DFT results

monoclinic SnPb2SrTe3S (Pm, no. 6) ([100] axis strained by +2%, remaining dimensions unchanged) was studied in B3LYP, where its calculated min. direct gap equals 1.815 eV.
Within HSE06 hybrid DFT, NiPt3O8 (P-3m1) (+2.25% biaxial strain in the (0001) plane) is found to have a calculated min. direct gap of 2.007 eV.
Within r2SCAN+SOC, orthorhombic Pt3Mo (Pmmm, no. 47) is found to have a V/N of 15.2 A^3/atom.
Within PBEsol+DMFT, MnPt14Sn (P4/mmm) is found to have a largest local d moment surviving at long times in the paramagnet of 3.686 μ_B and a largest instantaneous d-shell moment m_inst of 3.797 μ_B.
orthorhombic Al2Te5 (Cmc21, no. 36) was studied in DFT-LDA (remark: doubtful: it includes the strain energy of another functional's geometry), where its formation energy equals -0.28 eV atom⁻¹.
Within OFR2, B20 CoSi (P213) is found to have a V/N of 10.5 A^3/atom.
Within MACE-MPA-0 (machine-learned potential), orthorhombic BiBa2KO5 (Immm, no. 71) is found to have a bulk elastic modulus of 65 GPa.
Within r2SCAN meta-GGA, trigonal IrLi2CuH6 (P-3m1, no. 164) is found to have a V/N of 9.6 A^3/atom.
Within DFT (PBEsol), trigonal potassium hexafluorogermanate (K2GeF6) (P-3m1, no. 164) (+2.4% (0001) biaxial strain) is found to have an elastic strain energy of 2.419 meV per atom and a mean in-plane stress (negative in compression) of 1.604 GPa.
PH3 (Ama2) was studied in vdW-DF3-opt2, where its V/N equals 13.5 A^3/atom.
NiCoSn4 (I422) was studied in PET-OMat-S (machine-learned potential), where its formation energy equals -0.11 eV atom⁻¹.
Within TASK, orthorhombic scandium(III) telluride (Sc2Te3) (Fmm2, no. 42) is found to have an electron band mass of 0.67 m0.
Within WC, orthorhombic GaIn2P2As (Imm2, no. 44) is found to have a V/N of 24.9 A^3/atom.
Nb2CSe2 (R-3m) (on the lattice of Nb2CS2) was studied in vdW-DF-cx, where its near-Fermi-level density of states (DOS, window half-width ≈ 0.2 eV) equals 0.242 states/eV per atom.
Within r2SCAN+rVV10, tetragonal Al4Mo3 (I4/mmm, no. 139) is found to have a near-Fermi-level density of states (DOS, window half-width ≈ 0.2 eV) of 0.615 states/eV per atom.
Within HSE06 hybrid DFT, Pb2Sn2HgS5 (Cm) (+1% biaxial strain in the (001) plane) is found to have an electron band mass of 0.32 m0.